Simulation summary

At the r2SCAN+rVV10 level, Pca2₁ Hf0.5Zr0.5O2 with 6.25% Ce on the cation sites ((111) epitaxial film, biaxial strain of +1%, alloy modelled by one Hf15Zr15Ce2O64 SQS, spatially uniform switching via a tetragonal structure) shows a volume per cation at the transition state of 34.25 Å3 and a calculated bandgap (at the transition state) of 2.6 eV. According to r2SCAN ΔSCF, Pd_{Hf} in baddeleyite-type HfO2 (charge -2, atom: O with 1 Pd at 1.97 Å and 2 Hf at 1.99 to 2.12 Å, 2.0 Å from the defect) (remark: such values missed their lab check) has an oxygen 1s core-electron binding energy minus its value at the same site in the defect-free lattice of -0.54 eV, an O 1s binding energy minus its site-averaged value in the defect-free lattice of -0.79 eV, an initial-state term of ΔEB(O 1s) (defective minus perfect crystal, same site) of -0.25 eV and a final-state contribution to the O 1s core-level shift relative to the same site in the perfect crystal of -0.29 eV. According to HSE06 hybrid DFT, a Ge dangling bond backed by two Si and one Ge near the interface of SiO2 on relaxed Si0.5Ge0.5(001) (at a depth of 0.9 Å in the Si0.5Ge0.5 from interface 1) (remark: one site in one model) has a total spin magnetization in charge state +1 of 0.00 Bohr magnetons, a shortest interatomic distance from the Ge atom to a bonded neighbour, Si, charge state +1 of 2.398 Å and an intrinsic atomic orbital (IAO) partial charge of Ge in charge state +1 of 0.17 e. At the B2GP-PLYP-D3(BJ)//ωB97X-D3(BJ) level, ion-pair dissociation of gaseous Ag(O2CH) into Ag⁺ and O2CH⁻ by electron impact (remark: not checked against measurements) shows a 0 K thermochemical threshold energy of 7.15 eV.